r²SCAN run on amorphous phase of In-Ga-Zn-O with 10:1:1 cation stoichiometry, O atom (bonded to 4 In; 2.90 Å from the defect) at two interstitial H from a split H2 (charge 0; as one H on metal and a hydroxyl; the metals nearest to either H are In at 1.9 Å, In at 2.0 Å, In at 2.5 Å, In at 2.6 Å and In at 2.7 Å) (remark: such values missed their lab check; a learned potential made the glass) finished: quadrupole coupling C_Q of ¹⁷O = 3.70 MHz, field-gradient asymmetry η = 0.86
optB88-vdW//rev-vdW-DF2 run on Al(CH2CHCH2)Cl2 adsorbed on the Al-terminated NiAl(100) surface (remark: the same calculation in rev-vdW-DF2 missed its lab check) finished: adsorption energy (negative if bound) = -3.32 eV, formation energy (against Al(s), CH4(g), HCl(g) and H2(g)) = -2.36 eV
optB88-vdW on rev-vdW-DF2 geometries run on bare Pt(111), ordered monolayer of the sulfonic acid C10H5F17O3S (R-SO3H → RSO3* + ½ H2, R = 1H,1H,2H,2H-perfluorodecyl), 3 molecules per nm², 1 per cell (remark: not checked against measurements) finished: reaction energy per molecule (from the uncoated surface and the gas, negative if favourable) = -1.64 eV
HSE06-D3(BJ)//r2SCAN+rVV10 run on fluorinated (-111) surface of monoclinic HfO2 with 18.3 F atoms per nm², ligand transfer F* + Sn(acac)2 → acac* + SnF(acac), which hands acac to a top Hf atom (originally bonded to 5 F and 3 O), 1.31 nm² slab cell (remark: not checked against measurements; the starting site has a lower form; the surface is metastable, as it has a lower form) finished: energy of the most strongly bound state found (relative to the separated reactants) = -2.83 eV, reaction energy (from the most strongly bound state found to the separated products) = 2.01 eV
r2SCAN+rVV10 run on amorphous GeSe, reaction Ge-Se + NH3 → Ge-NH2 + H-Se of one molecule with one Ge-Se bond, at one 2.4 Å bond picked as typical, with the attacked Ge bonded to 4 Se, and the leaving Se to 2 Ge at an angle of 98° to the bond (remark: a learned potential made the glass; a higher saddle may lie on the way) finished: zero-point correction to the transition-state energy (relative to the free gas and the empty glass) = -0.05 eV
r²SCAN run on Nb3Al (triniobium aluminide) in Pm-3n, free-standing 0.77 nm diameter [111] nanowire, 24-atom Al6Nb18 repeat unit (remark: magnetic here, unlike the bulk, perhaps spuriously; functionals differ widely on its moments) finished: density of states at the Fermi level = 0.638 states/(eV atom)
DD-r2SCAN run on monoclinic ZrO2 in P21/c, Ir on Zr's site, net spin 1 μB at charge -4 and 0 μB at charge -5 (remark: it has rearranged away from the named sites; one charge is never the lowest (negative U); the host also self-traps holes; such values missed their lab check) finished: emission width at 0 K (hole capture at charge -5) = 0.48 eV
r²SCAN run on C-type yttrium oxide, aluminum–hafnium defect pair (Al(Y)–Hf(Y)), charge +1, C1 symmetry, local vibrational mode: the highest of 2 found about its light atoms, mainly a stretch of O-Al (remark: the structure may be metastable in r2SCAN) finished: share of the mode's kinetic energy (on an O 1.81 Å from the defect's Al) = 0.47, share of the mode's kinetic energy (on the defect's Al) = 0.26, share of the mode's kinetic energy (on an O 1.82 Å from the defect's Al) = 0.06, angle of the motion from a ⟨110⟩ direction (for the defect's Al) = 4 degrees
HSE06 run on alpha-quartz silica in P3_221, carbon–sulfur defect pair (C(O)–S(O)), charge +1, spin 1/2, about C1 symmetry, nucleus: Si with 3 O at 1.58 to 1.60 Å and 1 S at 2.27 Å, 3.61 Å from the atom with the most spin finished: net spin on the atom (in its Voronoi cell) = 0.047 electrons, net s spin on the atom (in its PAW sphere) = 0.008 electrons, net p spin on the atom (in its PAW sphere) = 0.015 electrons, net d spin on the atom (in its PAW sphere) = 0.005 electrons
optB88-vdW//rev-vdW-DF2 run on I adsorbed on the Si-terminated (112) surface of tetragonal WSi2 with 14.5 preadsorbed O atoms per nm², slab cell with a surface area of 1.24 nm² (remark: the same calculation in rev-vdW-DF2 missed its lab check on clean surfaces; the surface itself rearranges; the layer rearranges into a lower form than its reference; may include a further rebuilding of the surface) finished: adsorption energy (negative if bound) = -1.89 eV, change in adsorption energy from the clean surface (positive if weaker) = 0.87 eV
G0W0@ωB97X-D3(BJ)//ωB97X-D3(BJ) run on gaseous PH(NH2), name: amidohydridophosphorus (remark: not checked against measurements; a structure keeps a stray imaginary mode) finished: binding energy of occupied level 1 (counted from the highest, with levels of like energy grouped) = 7.5 eV, binding energy of occupied level 2 (counted from the highest, with levels of like energy grouped) = 10.6 eV, binding energy of occupied level 3 (counted from the highest, with levels of like energy grouped) = 11.0 eV, binding energy of occupied level 4 (counted from the highest, with levels of like energy grouped) = 11.1 eV, binding energy of occupied level 5 (counted from the highest, with levels of like energy grouped) = 12.2 eV, binding energy of occupied level 6 (counted from the highest, with levels of like energy grouped) = 14.4 eV
harmonic transition-state theory on optB88-vdW//rev-vdW-DF2 run on the reaction CH3CH2I* → C2H5* + I* on Ru(0001) precovered with 1.3 hfac per nm², 1.59 nm² cell, hfac: hexafluoroacetylacetonate (remark: the same calculation in rev-vdW-DF2 missed its lab check on clean surfaces' barriers; any barrier to entering the layer is left out; further bonds break past the saddle) finished: log10 of the reaction probability per collision from the gas (300 °C, if the layer doesn't block it) = 0.0
ωB97M-V//r2SCAN+rVV10 run on ScF3(100) at its fivefold site, ligand transfer F* + HI → I* + HF, which hands I to a top Sc atom (originally bonded to 5 F), 1.62 nm² cell (remark: r2SCAN+rVV10 missed its lab check on barriers; a barrierless path may exist; a higher saddle may lie on the way; the saddle covers only a later part of the step; the saddle may be that of another motion) finished: activation barrier (from the start of the path) = 0.54 eV, transition-state energy (relative to the separated reactants) = -0.24 eV
r2SCAN+rVV10 run on metal–ferroelectric–metal stack (P4mm PbZr0.5Ti0.5O3 (001) film, NiAl (001) electrodes with Ni termination, short-circuited), 16 cation planes thick, ending in (Zr,Ti)O2 below and PbO above, ordered alloy, CsCl-type NiAl strained to fit the film, abrupt single-domain model, polarized away from the top interface, planes counted from the interface that the polarization points away from (remark: not checked against measurements) finished: out-of-plane polar cation-anion offset in cation plane 1 = 0.43 Å, out-of-plane polar cation-anion offset in cation plane 2 = 0.25 Å, out-of-plane polar cation-anion offset in cation plane 3 = 0.37 Å, out-of-plane polar cation-anion offset in cation plane 4 = 0.28 Å, out-of-plane polar cation-anion offset in cation plane 5 = 0.37 Å, out-of-plane polar cation-anion offset in cation plane 6 = 0.28 Å
r2SCAN on r2SCAN+rVV10 geometries run on Mo-site-doped 2H-MoTe2 (P63/mmc) with an atomic ratio Re/(Mo + Re) of 2% (2.6×10²⁰ cm⁻³), bulk layered crystal, periodic neutral dopants, undoped r2SCAN+rVV10 lattice, site symmetry mm2, no SOC (remark: not checked against measurements; another form is close in energy, and other methods may prefer it; other states lie between the host-like edges) finished: computed change in the band gap on doping (between the host-like band edges) = 0.008 eV
ωB97M-V//r2SCAN+rVV10 run on FeF3(01-12) at its fivefold site, reaction Fe* + 3 F* + SiCl4(g) → Fe vacancy + FeF2Cl(g) + SiFCl3(g) at a top Fe atom (originally bonded to 5 F), 1.33 nm² cell (remark: r2SCAN+rVV10 missed its lab check on which materials etch) finished: overall reaction energy per atom removed = 4.12 eV